Calculated properties

N in place of one Mo atom in the top plane of the Mo(100) surface, N relaxes off the site
functional: rev-vdW-DF2
remark: this method missed its lab check on pure metals; metastable, as the impurity lies lower away from the site
E_subst for N replacing Mo, with μ(N) = E(NH3, gas) − (3/2)E(H2, gas) and μ(Mo) = E(solid Mo) per atom: -0.53 eV
seg. energy (ref. like site at depth 4.6 Å, negative favors this site): -2.78 eV

Ag in place of one Si atom in the top plane of the Ru/Si-terminated CsCl-type RuSi(110) surface
functional: r2SCAN+rVV10 on rescaled rev-vdW-DF2 geometries
remark: the same calculation in rev-vdW-DF2 missed its lab check on pure metals
Ag_Si defect formation energy with chemical potentials from solid Ag and solid Si: 1.57 eV
seg. energy (ref. like site at depth 4.2 Å, negative favors this site): -1.52 eV

single zinc solute atom on a substitutional site 2.2 Å below the (111) surface of rhodium
functional: RPBE on rescaled rev-vdW-DF2 geometries
remark: the same calculation in rev-vdW-DF2 missed its lab check on pure metals
Zn_Rh defect formation energy with chemical potentials from solid Zn and solid Rh: -0.57 eV
seg. energy (ref. like site at depth 4.3 Å, negative favors this site): -0.29 eV

CoAl(110) slab with one Mg atom substituted at the Al site 2.1 Å below its Al/Co-terminated surface
functional: BEEF-vdW on rescaled rev-vdW-DF2 geometries
remark: the same calculation in rev-vdW-DF2 missed its lab check on pure metals
Mg_Al defect formation energy with chemical potentials from solid Mg and solid Al: 1.60 eV
seg. energy (ref. like site at depth 4.1 Å, negative favors this site): 0.13 eV